Simulation summary

Formula; Symmetry; System; Method; Remark; Result; lab value
CuLi2ClBr2; P3m1; -; HSE03; -; theoretical direct band gap 3.821 eV; -
ordered Ge0.375Si0.625; Cmm2; -; PBEsol; -; atomic volume 21.1 Å^3/atom; -
ordered GeS0.25Se0.75; Pm; 1 GPa; rev-vdW-DF2; -; "longest Ge bond length in the first coordination shell 2.600 Å; relative change in volume ΔV/V_0 -3.109 %"; -
PbSn2Si; R3m; cell parameters taken from Sn2GeSi; TPSS; -; electronic DOS in a window of about ±0.2 eV centered on the Fermi energy 0.142 states/eV per atom; -
AlBN2; Cm; 12 GPa; rev-vdW-DF2; -; m_e* 1.12 m0; -
ordered W0.5Mo0.5S2; -; two-dimensional crystal, biaxial in-plane strain ε = +0.75%; CHGNet 0.3.0+D3(BJ) (machine-learned potential); -; "elastic strain energy 1.516 meV atom⁻¹; mean normal membrane stress (tension positive) 1.080 N/m"; -
wurtzite MgTe; -; -1.2% isotropic strain within the (0001) plane; PBEsol; -; total (electronic + ionic) dielectric constant 7.8; unstrained MgTe (β, wurtzite, P63mc): static permittivity 6.1
ZrN; P63/mmc; +1.5% biaxial strain in the (0001) plane; PBEsol; without LO-TO splitting; highest phonon wavenumber at q = 0 (without LO–TO splitting) 636 cm⁻¹; -